Computed values

According to HSE06 (partly with r2SCAN force constants) + T-matrix and Boltzmann transport, Rh on the C site in 3C-silicon carbide in F-43m (charge state +1, free-carrier scattering neglected, defect concentration 1 × 10²⁰ cm⁻³) (remark: the same calculation in r2SCAN missed its lab check on dopants that give free carriers; may not be converged in the phonon mesh; from a small supercell, whose images affect the defect strongly) has a lattice thermal conductivity at 300 K (with only the defect's mass change) of 210 W/(m K).
At the HSE06-D3(BJ)//r2SCAN+rVV10 level, the etch step (*O)3Si(CH3) + HF(g) → (*O)3SiF + CH4(g) (HF replacing CH3) on hydroxylated α-cristobalite SiO2(101) (4.9 OH/nm², single silanols) (in-plane cell area of 1.63 nm²) shows a lowest unoccupied level of the slab (after the step, with any gaseous product gone, relative to vacuum) of -1.44 eV.